Formula, Space group, Method, Remark, Result
CdRb2GeSe4, C2, vdW-DF3-opt1, doubtful: it includes the strain energy of another functional's geometry, enthalpy of formation -0.7 eV per atom
Ag4SrGe3, P4/mmm, HSE06 hybrid DFT, -, cell volume per atom 21 Å3/atom